First-principles data

- amorphous 1:4:1 indium-gallium-zinc oxide, O atom (bonded to 3 Ga; to 4 Ga without the defect; 3.60 Å from the defect) at interstitial H (charge -1; as a hydroxyl; nearest metals Ga at 2.5 Å, Zn at 2.5 Å, Ga at 2.5 Å, Ga at 2.5 Å and Ga at 2.7 Å): HSE06 on r2SCAN geometries (remark: such values missed their lab check; a learned potential made the glass; metals trap two of the electrons, and in HSE06 such forms are almost never as stable as charge +1; includes a lasting rearrangement of the glass; the sign means little, as η is near 1) C_Q(¹⁷O) -4.56 MHz
- amorphous 1:2:1 indium-gallium-zinc oxide, O atom (bonded to 2 Ga and 1 Zn; 3.37 Å from the defect) at an O vacancy holding two H (charge 0; as two H on metals; the missing O was bonded to 2 Ga and 1 Zn; nearest metals Ga at 1.7 Å, Zn at 2.6 Å, Ga at 2.6 Å, Ga at 3.1 Å and Ga at 3.1 Å): DFT-r2SCAN (remark: such values missed their lab check; a learned potential made the glass; includes a lasting rearrangement of the glass) C_Q(¹⁷O) 4.88 MHz, EFG tensor asymmetry 0.69
- amorphous 4:1:1 indium-gallium-zinc oxide, O atom (bonded to 2 In and 1 Zn; 2.95 Å from the defect) at an O vacancy with one H 4.0 Å away (charge -1; as H on metal; the missing O was bonded to 4 In; the metals nearest to the vacant site are In at 1.7 Å, In at 1.9 Å, In at 2.0 Å, Zn at 3.7 Å and Ga at 3.8 Å): LAK on r2SCAN geometries (remark: such values missed their lab check; a learned potential made the glass; metals trap two of the electrons, and in HSE06 such forms are almost never as stable as charge +1) C_Q(¹⁷O) 3.60 MHz
- amorphous ternary oxide containing indium and zinc in a mole ratio of 2 to 1, O atom (bonded to 3 In at 2.04 to 2.12 Å) (the lower in coupling of 2 such), defect-free, melt-quenched sample 3: r2SCAN with semicore states (remark: such values missed their lab check; a learned potential made the glass) C_Q(¹⁷O) 1.62 MHz
- amorphous In-Zn oxide (In:Zn = 1:2), O atom (bonded to 4 Zn; 3.46 Å from the defect) at an O vacancy (charge 0; the missing O was bonded to 2 In and 1 Zn; nearest metals In at 1.6 Å, Zn at 1.6 Å, In at 2.1 Å, Zn at 2.9 Å and Zn at 3.2 Å): LAK on r2SCAN geometries (remark: such values missed their lab check; a learned potential made the glass) C_Q(¹⁷O) 1.93 MHz
- amorphous ternary oxide containing gallium and zinc in a mole ratio of 5 to 1, O atom (bonded to 3 Ga at 1.84 to 1.93 Å), defect-free, melt-quenched sample 8: LAK on r2SCAN geometries (remark: such values missed their lab check; a learned potential made the glass) C_Q(¹⁷O) 4.42 MHz
- amorphous In-Ga oxide (In:Ga = 1:2), O atom (bonded to 1 In and 2 Ga; 2.91 Å from the defect) at an O vacancy (charge 0; the missing O was bonded to 3 Ga; nearest metals Ga at 1.6 Å, Ga at 1.7 Å, Ga at 2.3 Å, Ga at 2.9 Å and Ga at 3.1 Å): HSE06 on r2SCAN geometries (remark: such values missed their lab check; a learned potential made the glass) C_Q(¹⁷O) 6.13 MHz
- amorphous In-Ga-Zn oxide (In:Ga:Zn = 2:1:2), O atom (bonded to 2 In and 2 Zn; 2.92 Å from the defect) at an O vacancy (charge +2; the missing O was bonded to 2 In, 1 Ga and 1 Zn; nearest metals Zn at 2.0 Å, Ga at 2.5 Å, In at 2.6 Å, In at 2.7 Å and Ga at 2.8 Å): DFT-r2SCAN (remark: such values missed their lab check; a learned potential made the glass) C_Q(¹⁷O) -2.23 MHz, EFG tensor asymmetry 0.69
- amorphous ternary oxide containing gallium and zinc in a mole ratio of 2 to 1, O atom (bonded to 3 Ga; 2.81 Å from the defect) at an O vacancy (charge +2; the missing O was bonded to 2 Ga and 1 Zn; nearest metals Zn at 2.2 Å, Ga at 2.7 Å, Ga at 3.3 Å, Ga at 3.5 Å and Zn at 3.5 Å): LAK on r2SCAN geometries (remark: such values missed their lab check; a learned potential made the glass) C_Q(¹⁷O) 5.66 MHz
- amorphous ternary oxide containing indium and zinc in a mole ratio of 1 to 5, O atom (bonded to 4 Zn at 1.93 to 2.00 Å), defect-free, melt-quenched sample 5: r2SCAN with semicore states (remark: such values missed their lab check; a learned potential made the glass) C_Q(¹⁷O) -1.73 MHz
- amorphous In-Ga-Zn oxide (In:Ga:Zn = 1:3:6), O atom (bonded to 3 Zn at 1.84 to 1.93 Å), defect-free, quenched sample 8: LAK on r2SCAN geometries (remark: such values missed their lab check; a learned potential made the glass) C_Q(¹⁷O) 3.17 MHz
- amorphous ternary oxide containing indium and zinc in a mole ratio of 1 to 3, O atom (bonded to 4 Zn; 3.90 Å from the defect) at an O vacancy holding one H (charge +1; as H on metal; the missing O was bonded to 1 In and 3 Zn; nearest metals In at 1.8 Å, Zn at 2.1 Å, Zn at 2.2 Å, Zn at 2.2 Å and In at 3.3 Å): LAK on r2SCAN geometries (remark: such values missed their lab check; a learned potential made the glass) C_Q(¹⁷O) 3.27 MHz